DFT results

* Si0.5Ge0.5(100)-(2×1), with one H on each dimer atom versus amorphous SiO2 with 4.1 OH per nm², initial uptake of tetrakis(ethylmethylamido)hafnium with no inhibitor, precursor at 10 Pa: transition-state theory on rev-vdW-DF2//r2SCAN+rVV10 (no better than guessing on published processes) (remark: this method missed its lab check on sticking probabilities; first steps on ideal surfaces, not a film's selectivity; one patch of a glass that a learned potential made; the slab has a lower form; this approach missed its lab check on selectivity; uptake on SiO2 may be too high) log10 of the uptake rate on H-terminated SiGe over that on SiO2 (150 °C) -1.5, log10 of the uptake rate on H-terminated SiGe over that on SiO2 (250 °C) -2.5, log10 of the uptake rate on H-terminated SiGe over that on SiO2 (350 °C) -3.1